r2SCAN+D3(BJ)-ATM predicts that Ba2AlTaO6 in Fm-3m has an effective mass of electrons of 0.92 m0. HSE predicts that Li<sub>2</sub>SnSSe<sub>2</sub> in Imm2 has an average volume per atom of 24.3 Å³ per atom. HSE gives ZnO (zinc oxide) (biaxial ε<sub>∥</sub> = -1.2%, (10-10) plane) a theoretical energy gap of 2.52 eV. Measurements on unstrained ZnO (hexagonal, P63mc) find a band gap of 3.35 eV. DFT-LDA gives yttrium silver sulfide (YAgS<sub>2</sub>) in P3m1 an orientationally averaged electronic relative permittivity ε<sub>r</sub>,∞ of 7.276, a direction-averaged n(0) of 2.697 and a birefringence n<sub>∥</sub> − n<sub>⊥</sub> relative to the optic axis of 0.006.